Calculated properties

MgPbS<sub>2</sub> in #59, +2% uniaxial strain along [100] by DFT-PBEsol -> energy relative to the unstrained structure 2.294 meV atom⁻¹, uniaxial stress (+ tensile, − compressive) 1.722 GPa
AsGa<sub>2</sub>InSb<sub>2</sub> in #119, +1.5% shear strain between [001] and [110] by DFT-PBEsol (remark: doubtful) -> energy relative to the unstrained structure 0.447 meV atom⁻¹
Co<sub>2</sub>NiRh in #25, +2.4% uniaxial strain along [010], other dimensions held by PET-OMat-S (machine-learned potential) -> energy relative to the unstrained structure 6.460 meV atom⁻¹, uniaxial stress (+ tensile, − compressive) 7.288 GPa
HfSe2 in P21/c, -1% biaxial strain in the (100) plane by DFT-r2SCAN -> energy relative to the unstrained structure 2.376 meV atom⁻¹, half-trace of the in-plane stress tensor (compression negative) -1.641 GPa
Nb<sub>2</sub>S<sub>8</sub>TiV in #8, +3% biaxial strain in the (001) plane by PET-OMat-S (machine-learned potential) -> energy relative to the unstrained structure 10.09 meV atom⁻¹, half-trace of the in-plane stress tensor (compression negative) 2.611 GPa
Sr2Hg4TlIn in R-3m, -1.2% uniaxial strain along [0001] by MACE-MPA-0 (machine-learned potential) -> energy relative to the unstrained structure 0.493 meV atom⁻¹, uniaxial stress (+ tensile, − compressive) -0.478 GPa
B<sub>8</sub>CrFe in #10, -1.2% biaxial strain in the (001) plane by DFT-PBEsol -> energy relative to the unstrained structure 4.444 meV atom⁻¹, half-trace of the in-plane stress tensor (compression negative) -7.879 GPa
BiO<sub>6</sub>Sc<sub>3</sub> in #146, +1.5% uniaxial strain along [0001] by DFT-PBEsol -> energy relative to the unstrained structure 1.156 meV atom⁻¹, uniaxial stress (+ tensile, − compressive) 2.220 GPa
Fe<sub>3</sub>MnNi<sub>4</sub> in #10, +0.75% biaxial strain in the (001) plane by CHGNet 0.3.0 (machine-learned potential) -> energy relative to the unstrained structure 0.679 meV atom⁻¹, half-trace of the in-plane stress tensor (compression negative) 1.322 GPa
Li2SrGeS4 in I-42m, +0.8% biaxial strain in the (001) plane by PET-MAD-S 1.6 (machine-learned potential) -> energy relative to the unstrained structure 0.672 meV atom⁻¹, half-trace of the in-plane stress tensor (compression negative) 0.638 GPa
ThCr2Si2-type PrCo2Si2 in I4/mmm, +0.8% biaxial strain in the (001) plane by CHGNet 0.3.0 (machine-learned potential) -> energy relative to the unstrained structure 0.757 meV atom⁻¹, half-trace of the in-plane stress tensor (compression negative) 1.039 GPa
O<sub>8</sub>Si<sub>3</sub>Sn in #12, -1% uniaxial strain along [010] by DFT (LDA) (remark: doubtful: it includes the strain energy of another functional's geometry) -> energy relative to the unstrained structure -0.439 meV atom⁻¹
Sn2S3Se in Imm2, -0.75% biaxial strain in the (001) plane by DFT-r2SCAN -> energy relative to the unstrained structure 0.713 meV atom⁻¹, half-trace of the in-plane stress tensor (compression negative) -0.575 GPa
Ag in #12, -1.2% biaxial strain in the (001) plane by CHGNet 0.3.0 (machine-learned potential) (remark: doubtful) -> energy relative to the unstrained structure 0.688 meV atom⁻¹, half-trace of the in-plane stress tensor (compression negative) -0.596 GPa
MgSiO3 in C2/m, +1% biaxial strain in the (001) plane by rigid-ion Morse (force field) -> energy relative to the unstrained structure 1.935 meV atom⁻¹, half-trace of the in-plane stress tensor (compression negative) 3.137 GPa
GaGe<sub>2</sub>SbTe<sub>5</sub> in #156, +3% biaxial strain in the (0001) plane by rev-vdW-DF2 -> energy relative to the unstrained structure 9.357 meV atom⁻¹, half-trace of the in-plane stress tensor (compression negative) 1.714 GPa
Ba<sub>2</sub>O<sub>6</sub>TiZr in #38, +3.38% shear strain between [010] and [100] by rigid-ion Morse (force field) (remark: doubtful) -> energy relative to the unstrained structure 5.016 meV atom⁻¹, σ<sub>shear</sub> 3.430 GPa
Zn2SnGeO6 in R3, +3% uniaxial strain along [0001], other dimensions held by rigid-ion Morse (force field) -> energy relative to the unstrained structure 10.11 meV atom⁻¹, uniaxial stress (+ tensile, − compressive) 10.37 GPa
AsSe<sub>3</sub>Tl<sub>3</sub> in #160, +1.5% shear strain between [1-100] and [11-20] by DFT-PBEsol -> energy relative to the unstrained structure 0.034 meV atom⁻¹, σ<sub>shear</sub> 0.076 GPa
Ge<sub>2</sub>SeTe in #8, +2% biaxial strain in the (010) plane, other dimensions held by DFT-PBEsol -> energy relative to the unstrained structure 5.789 meV atom⁻¹, half-trace of the in-plane stress tensor (compression negative) 1.905 GPa
bayerite H3AlO3 in P21/c, -2% biaxial strain in the (100) plane by MACE-MPA-0+D3(BJ) (machine-learned potential) -> energy relative to the unstrained structure 4.582 meV atom⁻¹, half-trace of the in-plane stress tensor (compression negative) -5.168 GPa
tetragonal HfO<sub>3</sub>Sr, -0.8% biaxial strain in the (001) plane by DFT-PBE -> energy relative to the unstrained structure 1.744 meV atom⁻¹, half-trace of the in-plane stress tensor (compression negative) -2.446 GPa
Cr2O3 in R-3c, -2% biaxial strain in the (0001) plane by rigid-ion Morse (force field) -> energy relative to the unstrained structure 10.26 meV atom⁻¹, half-trace of the in-plane stress tensor (compression negative) -8.517 GPa
Co3NiSi8 in Cmmm, -4.5% biaxial strain in the (001) plane by DFT-PBEsol (remark: doubtful) -> energy relative to the unstrained structure 60.57 meV atom⁻¹
HfN<sub>4</sub>TiZr<sub>2</sub> in #25, +2% uniaxial strain along [100], other dimensions held by PET-OMat-S (machine-learned potential) -> energy relative to the unstrained structure 6.168 meV atom⁻¹, uniaxial stress (+ tensile, − compressive) 8.391 GPa
baddeleyite-type O<sub>2</sub>Ti, +1.6% biaxial strain in the (001) plane, other dimensions held by PET-OMat-S (machine-learned potential) -> energy relative to the unstrained structure 5.874 meV atom⁻¹, half-trace of the in-plane stress tensor (compression negative) 5.342 GPa
Ag<sub>11</sub>CuSn<sub>4</sub> in #6, -2% biaxial strain in the (001) plane by DFT-PBE -> energy relative to the unstrained structure 5.116 meV atom⁻¹, half-trace of the in-plane stress tensor (compression negative) -1.966 GPa
hexagonal La<sub>2</sub>O<sub>3</sub>, -0.75% biaxial strain in the (10-10) plane by PET-OMat-S (machine-learned potential) -> energy relative to the unstrained structure 0.584 meV atom⁻¹, half-trace of the in-plane stress tensor (compression negative) -0.765 GPa
hcp Cd, +2% biaxial strain in the (0001) plane by MACE-MPA-0 (machine-learned potential) -> energy relative to the unstrained structure 1.969 meV atom⁻¹, half-trace of the in-plane stress tensor (compression negative) 0.371 GPa
Ba<sub>3</sub>O<sub>9</sub>Sn<sub>2</sub>Ti in #123, +1.6% biaxial strain in the (100) plane by rigid-ion Morse (force field) -> energy relative to the unstrained structure 5.673 meV atom⁻¹, half-trace of the in-plane stress tensor (compression negative) 4.042 GPa
Ag<sub>3</sub>BO<sub>3</sub> in #155, -1.2% uniaxial strain along [0001] by DFT (LDA) -> energy relative to the unstrained structure 0.383 meV atom⁻¹, uniaxial stress (+ tensile, − compressive) -0.808 GPa
Nb<sub>3</sub>O<sub>8</sub>Ta in #21, -1% biaxial strain in the (100) plane by PET-OMat-S (machine-learned potential) -> energy relative to the unstrained structure 1.452 meV atom⁻¹, half-trace of the in-plane stress tensor (compression negative) -1.950 GPa